Computed values

- cyclic adsorbate cyclo[CH2CH2CH2CH2CH2CH2CHCH] on an Ir(211) slab: rev-vdW-DF2 d(C_ads–Ir_surf), shortest 2.14 Å, d(H_ads–Ir_surf), shortest 1.90 Å, adsorbate C–H bond length 1.18 Å, d_max(C-C) within the adsorbate 1.54 Å